First-principles data

A C atom (bonded to 3 C and Ru; one of 2 alike) of intact adsorbed tricarbonyl(2,3-dimethylbutadiene)ruthenium on (-111)-oriented monoclinic HfO2 after surface hydroxylation (2.3 × 10¹⁴ terminal and 2.3 × 10¹⁴ bridging OH groups/cm²) (adsorbate coverage of 0.76 per nm²) was studied in r²SCAN+rVV10, where its shortest bond length C-C equals 1.43 Å, its longest bond length C-C equals 1.50 Å, its bond length C-Ru equals 2.22 Å and its height above the adsorbate-free surface's top heavy atom equals 3.2 Å.

Rh (space group Fm-3m, no. 225) (under (110)[001] shear, all other stress components relaxed) was studied in r²SCAN (remark: run without spin, though a magnetic state lies lower at the highest stress), where its strain normal to the plane (at 1.4% shear strain) equals 0.0 %, its strain normal to the plane (at 3.5% shear strain) equals 0.0 %, its strain normal to the plane (at 7% shear strain) equals 0.2 % and its strain normal to the plane (at 10.5% shear strain) equals 0.5 %.

Within r²SCAN+rVV10, a vacancy of S in free-standing monolayer PdS2 (pentagonal) (remark: not checked against measurements) is found to have a formation energy when neutral (from α-S) of 2.12 eV, a formation energy when neutral (S-rich) of 2.12 eV and a formation energy when neutral (Pd-rich) of 1.79 eV.

Within r²SCAN+rVV10, one N2 molecule in 7 at.% F-doped silica glass (SiOF) modeled as Si36F8O68 (transition-state structure in one cell's limiting constriction, whose centre lies 2.49 Å from the nearest atom of the undistorted network, shortest contact 2.69 Å from guest N to host F) (remark: the glass is a bond-switching model) is found to have a Bader charge of the molecule of 0.00 e, a bond length in the molecule of 1.112 Å, a largest displacement of an atom of the glass of 0.64 Å and a strain energy of the glass of 0.13 eV.